DFT results

At the PBE level, La2GaAlO6 (#123) shows a m_e* of 0.61 m₀.
At the PBEsol level, an ultrathin sheet of CdMnCl4 (uniaxial strain of -2% in the sheet plane, transverse to the shortest primitive vector) (remark: doubtful) shows a m_e* of 1.65 m₀.
According to r2SCAN, Zr2TiGeO8 (Cm) has a m_e* of 1.59 m₀.
At the PBE+D3(BJ) level, B4N3P (#187) shows a m_e* of 0.07 m₀.
At the r2SCAN+D3(BJ) level, InAl3P2As2 (#156) (in the GaAl3P2As2 lattice) shows a m_e* of 0.36 m₀.
According to mBJ, AlGe2TaO6 (Fm-3m) has a m_e* of 0.34 m₀.
At the PBEsol level, AgNbS3 (#146) (ordered R3 structure with 50% unlike-atom pairs) (remark: doubtful: the gap is so narrow that the bands may be inverted) shows a m_e* of 0.76 m₀.
At the r2SCAN+rVV10 level, Pb2OS (#115) shows a m_e* of 0.14 m₀.
At the RPBE level, Pb2SbNbO6 (#38) shows a m_e* of 0.61 m₀.
According to optB88-vdW, ScGaGeSiO7 (#1) has a m_e* of 0.46 m₀.
At the r2SCAN+rVV10 level, ZrNI (R-3m) (-1% biaxial strain in the (0001) plane) shows a m_e* of 0.83 m₀.
According to PBE, ScNbO4 (Cmmm) (+3.6% shear strain between [100] and [001]) has a m_e* of 0.84 m₀.
At the LDA level, ordered W0.25Mo0.75S2 (#25) (remark: doubtful) shows a m_e* of 0.70 m₀.
At the r2SCAN level, hafnium silicate (#3) (-2.25% [010] uniaxial strain) shows a m_e* of 0.61 m₀.
According to PBEsol, Cs6ZnSnS6 (#8) has a m_e* of 0.42 m₀.
At the LDA level, LaLuTa2O8 (C2) (-1.2% biaxial strain in the (100) plane) shows a m_e* of 1.38 m₀.
According to PBEsol, Cd2Zn3S4Se (#160) ((0001) biaxial strain, ε = -1.2%) has a m_e* of 0.12 m₀.
At the mBJ level, ordered Si0.5Ge0.5O2 (#14) (+2.25% (001) biaxial strain, out-of-plane dimension fixed) shows a m_e* of 0.38 m₀.
At the PBEsol level, corundum-type chromia ((10-10) biaxial strain, ε = -1%) shows a m_e* of 2.20 m₀.
At the PBEsol level, ordered Si0.5Ge2.5N4 (#82) ((001) biaxial strain, ε = -0.75%) shows a m_e* of 0.25 m₀.
At the r2SCAN level, an ultrathin sheet of germanium monoxide (remark: doubtful) shows a m_e* of 0.65 m₀.
According to PBE, CdZnSSe (Cm) (-1.5% biaxial strain in the (010) plane) has a m_e* of 0.11 m₀.
At the PBE level, KLaTi2O6 (#38) shows a m_e* of 1.00 m₀.
At the PBEsol+U level, Pb2HfTiO6 (P4mm) (-0.75% biaxial strain in the (100) plane) shows a m_e* of 0.31 m₀.